First-principles data

crystal, symmetry, case, method, result, experiment
LaZrSiH, "P4/nmm, No. 129", -, r2SCAN, density 5.43 g/cc; ΔE vs. competing phases 79 meV atom⁻¹; cohesive energy per atom 4.89 eV atom⁻¹, -
Cs4CuCl5, Amm2, -, r2SCAN+rVV10, magnetic moment 0.00 μB per atom, -
LiMnPdF6, "P42nm, No. 102", -, r2SCAN, max. AM spin splitting 0.18 eV; mean altermagnetic spin-splitting energy ⟨ΔE⟩ 0.029 eV; energy by which the lowest altermagnetic ordering is favored over its best non-AM competitor 2.9 meV per magnetic atom, -
SbAsO3, "P21/c, No. 14", -, PBE, density 3.89 g/cc; cohesive energy per atom 4.23 eV atom⁻¹, -
L10 CoPt, -, -, r2SCAN, density 15.79 g/cc; ΔE vs. competing phases 3 meV atom⁻¹; cohesive energy per atom 5.34 eV atom⁻¹; N(EF) 0.70 per eV per atom, "CoPt (phase not stated): density = 15.74 g/cm³ (annealed, partially ordered)"
MgSO4, "I-4, No. 82", -, r2SCAN, density 1.95 g/cc; ΔE vs. competing phases 63 meV atom⁻¹; cohesive energy per atom 4.73 eV atom⁻¹, MgSO4 (orthorhombic): density = 2.908 g/cm³ (calculated from X-ray cell); MgSO4 (phase not stated): cohesive energy = 2708.1 kJ/mol (298 K)
Fe3SnSb2, Cmmm, -, PBEsol, density 8.68 g/cc; N(EF) 0.61 per eV per atom, -
SrCu2SiSe4, Ama2, -, PBE, magnetic moment 0.00 μB per atom, -
cubic SrRuO3, Pm-3m, "double counting: following, kelvin: 600", PBEsol+DMFT at 600 K, "smaller of the magnetic-ion shares of the valence and conduction band edge states in DMFT, taken as 0 when no gap exists or a wide band sets it 0.0 %", -
cubic RbGeI3, -, -, HSEsol, magnetic moment 0.00 μB per atom, -
LiCu2F6, C2, -, r2SCAN, E_f -2.08 eV atom⁻¹, -
Cs2NaGdCl6 double perovskite, -, -, PBE, magnetic moment 0.70 μB per atom, -